Calculated properties

Task: estimate the PBEsol ΔSCF on r2SCAN+rVV10 geometries result for a C atom (bonded to 2 F and C; one of 2 alike) of intact adsorbed hexafluorobutadiene on fluorinated monoclinic HfO2(-111), with 18.3 F per nm² (coverage 0.76 per nm²) (remark: its lab check passed, but had no case like this; the surface is metastable, as it has a lower form).
Answer: BE(C 1s) relative to E$_{vac}$ of the surface prior to adsorption (single-line experimental calibration) 295.46 eV